Simulation summary

When Al3B3N5As [Amm2] is calculated with rev-vdW-DF2 (remark: doubtful), the reciprocal of the direction-averaged inverse hole effective mass is 1.194 m₀.

When CsGeBr3 (cesium germanium tribromide) [Pm-3m] (on the lattice of CsSnBr3) is calculated with r2SCAN, the conduction-band effective mass is 0.20 m₀.

When a 2D form of Sb2SeTe2 is calculated with PBE (remark: doubtful), the CBM depth below vacuum is 4.24 eV.

When MgTaReZn [F-43m] is calculated with MACE-MPA-0 (machine-learned potential), the atomic volume is 15.8 Å3/atom.